Calculated properties

1. Ca2AlGaN2 [I-4m2]: PBEsol ΔH_f -0.85 eV/atom
2. VCrMnGe [F-43m, cubic]: r2SCAN (remark: doubtful) K_0 190 GPa
3. CrHfF6 [I4/mmm, tetragonal], ferromagnetic (001) planes stacked antiferromagnetically: HSEsol (remark: doubtful: it includes the strain energy of another functional's geometry) total energy with respect to the ferromagnetically initialized calculation -4.82 meV per Cr atom
4. ordered Mg0.5Zn0.5Te0.125S0.125Se0.75 [Cm, monoclinic]: r2SCAN volume 24.7 Å3/atom
5. NiCuAl2 [P4/mmm, tetragonal], (001) plane strained biaxially by -1%: LDA DOS within ~0.2 eV of E_F 0.218 states/eV per atom, Fermi velocity averaged over the Fermi surface 9.171 10⁵ m/s, E_strain 1.385 meV atom⁻¹, half-trace of the in-plane stress tensor (compression negative) -1.722 GPa
6. FeTi2Si2 [P4/mbm, tetragonal], +1.5% biaxial strain in (100), no Poisson relaxation: BEEF-vdW DOS within ~0.2 eV of E_F 0.578 states/eV per atom, spin polarization ratio near the Fermi energy -5.84 %, maximum site-projected spin moment 1.104 μ_B
7. In4Al2Sb3As3 [P-4m2, tetragonal]: GAM lowest ω_opt(Γ) (< 0 if imaginary) 35.38 cm-1
8. La2RuFeSi4 [Amm2, orthorhombic]: RPA@r2SCAN ΔH_f -0.68 eV/atom
9. alpha′-CoFe, (110) plane strained biaxially by +3%: r2SCAN magnetic moment 2.43 Bohr magnetons per atom; vs measured: unstrained CoFe (Pm-3m): saturation moment per atom 2.42 μB (ordered alloy)
10. SO3 [P21/c]: r2SCAN+D3(BJ) calculated minimum direct band gap 6.233 eV
11. V4Mn3Ru [Pmmm, orthorhombic]: MACE-MPA-0 (machine-learned potential) volume 12.3 Å3/atom
12. Tl2HfBr5I [I4mm, tetragonal]: SCAN (remark: doubtful: it includes the strain energy of another functional's geometry) ΔH_f -1.38 eV/atom
13. ZrRuCoGa [F-43m, cubic]: r2SCAN K_0 197 GPa
14. PdCoNiAuIn6 [Pm], +1.5% biaxial strain in the (001) plane: r2SCAN DOS within ~0.2 eV of E_F 0.331 states/eV per atom, half-trace of the in-plane stress tensor (compression negative) 2.540 GPa
15. LiFeBr2I2 [C2], -0.75% biaxial strain in the (001) plane: HSE06 distance from iodine to the furthest atom in its first coordination sphere 2.810 angstrom, (001) out-of-plane strain 0.550 %
16. Ag2CaSiS4 [Pmn2_1, orthorhombic], (001) plane strained biaxially by +3%: SevenNet-0 (machine-learned potential) E_strain 6.912 meV atom⁻¹, half-trace of the in-plane stress tensor (compression negative) 1.546 GPa
17. AgCu2BiF8 [I-4, tetragonal], uniaxial [110] strain of -3.6%: r2SCAN E_strain 5.459 meV atom⁻¹
18. Al2SbP [I-42d], at 0.5 GPa: HSE06 calculated minimum direct band gap 1.353 eV, median of the energy distribution of optical transitions 5.013 eV
19. Mg2GdLi [I4/mmm, tetragonal]: HSE06 volume 24.9 Å3/atom
20. CoAg7 [Fm-3m], on the lattice of CoPd7: r2SCAN (remark: doubtful) polycrystalline longitudinal elastic wave velocity v_l 5.082 km s⁻¹, transverse wave speed c_T in a polycrystalline solid 2.329 km s⁻¹, Debye temperature from elastic wave velocities 319.5 K
21. BaEu4Y4 [I4/mmm, tetragonal]: r2SCAN volume 38.8 Å3/atom
22. Co2Au2CuSb [P-6m2]: HSE06 (remark: doubtful: it includes the strain energy of another functional's geometry) ΔH_f 0.14 eV/atom
23. Mn4CoPtNi4 [P4/m, tetragonal], (001) plane strained biaxially by +2%: PBEsol (remark: not the ground state) magnetic moment 1.64 Bohr magnetons per atom
24. W3TaS6Se2 [P3m1, trigonal]: rVV10 volume 19.6 Å3/atom